Calculations on Si3C2 [Cm] (uniaxial strain ε = +0.8% along [010]) with MEAM (force field) (remark: doubtful: it relaxed to a cell whose proportions differ from the given one's by over 8%) yield an energy relative to the unstrained structure of 1.252 meV per atom and a uniaxial stress (+ tensile, − compressive) of 4.227 GPa. Calculations on BiSb3Se4Te2 [Pm] (under biaxial strain of +1.5% in the (001) plane) with PBE+D3 yield an energy relative to the unstrained structure of 3.136 meV per atom and a ⟨σ∥⟩ (tension positive) of 1.098 GPa. With PW91, we obtain for SiGe [Pmma] (-1.2% biaxial strain in the (100) plane) an energy relative to the unstrained structure of 3.538 meV per atom and a ⟨σ∥⟩ (tension positive) of -2.164 GPa. Calculations on TiO2 [Fd-3m] (+2.4% biaxial strain in the (001) plane) with LAK yield an energy relative to the unstrained structure of 6.400 meV per atom and a ⟨σ∥⟩ (tension positive) of 1.650 GPa. With MACE-MPA-0 (machine-learned potential), we obtain for andalusite (Al2SiO5) (under biaxial strain of -0.75% in the (001) plane) an energy relative to the unstrained structure of 0.983 meV per atom and a ⟨σ∥⟩ (tension positive) of -1.915 GPa. With SevenNet-l3i5 (machine-learned potential), we obtain for α-Ga (under biaxial strain of +3.6% in the (100) plane) an energy relative to the unstrained structure of 4.746 meV per atom and a ⟨σ∥⟩ (tension positive) of 0.950 GPa. Calculations on Ge3Si3N8 [Cc] (under biaxial strain of -1% in the (100) plane) with PET-OMAD-S (machine-learned potential) yield an energy relative to the unstrained structure of 2.690 meV per atom and a ⟨σ∥⟩ (tension positive) of -3.826 GPa. Calculations on a freestanding sheet of Mo3SSe3Te2 (isotropic in-plane strain of +0.5%) with PBEsol yield an energy relative to the unstrained structure of 0.548 meV per atom and an average in-plane stress σ2D (+ tensile, − compressive) of 0.654 N/m.